Simulation summary

Ba4MnCu4Ga (space group P2/m) | r²SCAN+rVV10 | density: 4.98 g/cm^3 | energy above the convex hull of competing phases: 57 meV per atom | atomisation energy per atom: 3.27 eV/atom | total DOS at the Fermi energy: 0.72 per eV per atom
LiLa2CuO2Se2 (space group P-4m2, tetragonal) | DFT-r2SCAN | density: 6.06 g/cm^3 | energy above the convex hull of competing phases: -8 meV per atom | atomisation energy per atom: 5.47 eV/atom
Fe2RhSi6 (space group Cmmm, orthorhombic), NM calculation | DFT-r2SCAN | density: 5.45 g/cm^3 | atomisation energy per atom: 4.96 eV/atom | total DOS at the Fermi energy: 0.552 per eV per atom
Rh2Al5 (space group Ibam, orthorhombic) | DFT-r2SCAN | density: 5.48 g/cm^3 | energy above the convex hull of competing phases: 109 meV per atom | atomisation energy per atom: 4.81 eV/atom | total DOS at the Fermi energy: 0.29 per eV per atom
ordered InAs0.75P0.25 (space group P-43m, cubic) | r²SCAN+rVV10 | density: 5.41 g/cm^3 | energy above the convex hull of competing phases: 3 meV per atom | atomisation energy per atom: 3.27 eV/atom
Fe4Co3Si (space group R-3m) | DFT-r2SCAN | density: 7.96 g/cm^3 | energy above the convex hull of competing phases: 35 meV per atom | atomisation energy per atom: 4.94 eV/atom | total DOS at the Fermi energy: 0.34 per eV per atom
Sc2NiGa (space group Fm-3m, cubic) | DFT-r2SCAN | density: 5.26 g/cm^3 | energy above the convex hull of competing phases: 52 meV per atom | atomisation energy per atom: 4.44 eV/atom | total DOS at the Fermi energy: 0.57 per eV per atom
Lu8Hf3Se18 (space group C2, monoclinic) | r²SCAN+rVV10 | density: 7.33 g/cm^3 | energy above the convex hull of competing phases: 39 meV per atom | atomisation energy per atom: 5.52 eV/atom
BiScO3 (space group C2/c) | r²SCAN+rVV10 | density: 7.40 g/cm^3 | energy above the convex hull of competing phases: 19 meV per atom | atomisation energy per atom: 5.67 eV/atom
Na15W4O20 (space group P-1, triclinic) | r²SCAN+U | density: 4.83 g/cm^3
La2Os3Rh (space group P6_3/mmc, hexagonal) | DFT-r2SCAN | density: 13.68 g/cm^3 | energy above the convex hull of competing phases: 89 meV per atom | atomisation energy per atom: 6.48 eV/atom | total DOS at the Fermi energy: 0.68 per eV per atom
Hf5Tl2B8 (space group P-6m2, hexagonal) | DFT-r2SCAN | density: 12.05 g/cm^3 | energy above the convex hull of competing phases: 22 meV per atom | atomisation energy per atom: 6.54 eV/atom | total DOS at the Fermi energy: 0.20 per eV per atom
InGaTe3 (space group Cm, monoclinic) | DFT-r2SCAN | density: 5.43 g/cm^3 | energy above the convex hull of competing phases: 14 meV per atom | atomisation energy per atom: 2.83 eV/atom
BaSr2Al2N4 (space group Pnna, orthorhombic) | DFT-r2SCAN | density: 4.75 g/cm^3 | atomisation energy per atom: 4.72 eV/atom
SrHfN2 (space group P6_3/mmc, hexagonal) | DFT-r2SCAN | density: 8.62 g/cm^3 | energy above the convex hull of competing phases: 13 meV per atom | atomisation energy per atom: 6.04 eV/atom
LiCa3CoO6 (space group R-3c, rhombohedral) | DFT-r2SCAN | density: 3.82 g/cm^3 | atomisation energy per atom: 5.09 eV/atom
LaPd2Sb2 (space group P4/nmm, tetragonal) | DFT-r2SCAN | density: 8.60 g/cm^3 | energy above the convex hull of competing phases: -16 meV per atom | atomisation energy per atom: 4.40 eV/atom | total DOS at the Fermi energy: 0.35 per eV per atom
CsSc20S22 (space group Pmm2, orthorhombic) | r²SCAN+rVV10 | density: 3.47 g/cm^3 | energy above the convex hull of competing phases: 22 meV per atom | atomisation energy per atom: 5.70 eV/atom | total DOS at the Fermi energy: 0.45 per eV per atom
ordered In0.8Ga0.2As (space group Imm2, orthorhombic) | r²SCAN+rVV10 | density: 5.57 g/cm^3 | energy above the convex hull of competing phases: 10 meV per atom | atomisation energy per atom: 3.26 eV/atom
HgMnO3 (space group P-1, triclinic) | r²SCAN+U | density: 8.42 g/cm^3 | energy above the convex hull of competing phases: 44 meV per atom
ScHfAu2N (space group P3m1, trigonal) | DFT-r2SCAN | density: 12.79 g/cm^3 | atomisation energy per atom: 5.48 eV/atom | total DOS at the Fermi energy: 0.372 per eV per atom
BaSrInO3Cl (space group P4/nmm, tetragonal) | r²SCAN+rVV10 | density: 5.61 g/cm^3 | energy above the convex hull of competing phases: 10 meV per atom | atomisation energy per atom: 5.05 eV/atom
TlRhO2(OH)2 (space group Pm) | r²SCAN+rVV10 | density: 7.30 g/cm^3 | energy above the convex hull of competing phases: 57 meV per atom | atomisation energy per atom: 3.98 eV/atom
SrLaAlTiO6 (space group F-43m) | DFT-r2SCAN | density: 5.82 g/cm^3 | energy above the convex hull of competing phases: 12 meV per atom | atomisation energy per atom: 6.62 eV/atom
MgRu8Ga23 (space group Cm, monoclinic) | DFT-r2SCAN | density: 7.19 g/cm^3 | energy above the convex hull of competing phases: 88 meV per atom | atomisation energy per atom: 3.98 eV/atom | total DOS at the Fermi energy: 0.26 per eV per atom
Li7Hf14N18 (space group P-31m, trigonal) | DFT-r2SCAN | density: 10.99 g/cm^3 | energy above the convex hull of competing phases: 27 meV per atom | atomisation energy per atom: 6.45 eV/atom | total DOS at the Fermi energy: 0.17 per eV per atom
Ac2CoHfO6 (space group P2_1/c, monoclinic) | r²SCAN+U | density: 9.44 g/cm^3 | energy above the convex hull of competing phases: -30 meV per atom
BaSr2Fe2N4 (space group Pnnm, orthorhombic) | DFT-r2SCAN | density: 4.73 g/cm^3 | atomisation energy per atom: 4.46 eV/atom
sodium nitrate (NaNO3) (space group P2_1/m, monoclinic) | r²SCAN+rVV10 | density: 2.43 g/cm^3 | energy above the convex hull of competing phases: 31 meV per atom | atomisation energy per atom: 3.91 eV/atom; vs expt.: NaNO3 (G0_1 type, R-3c): density = 2.257 g/cm³; NaNO3 (R-3c): cohesive energy = 1795.4 kJ/mol (enthalpy of atomisation at 298.15 K)
PbHg6Al8Te20 (space group C2, monoclinic) | r²SCAN+rVV10 | density: 5.91 g/cm^3 | energy above the convex hull of competing phases: 94 meV per atom | atomisation energy per atom: 2.82 eV/atom
ReOs3Ir3H6 (space group P6_3/m, hexagonal) | DFT-r2SCAN | density: 17.85 g/cm^3 | atomisation energy per atom: 4.73 eV/atom | total DOS at the Fermi energy: 0.465 per eV per atom
KCuSe (space group Pnma, orthorhombic) | r²SCAN+rVV10 | density: 3.83 g/cm^3 | energy above the convex hull of competing phases: 63 meV per atom | atomisation energy per atom: 3.33 eV/atom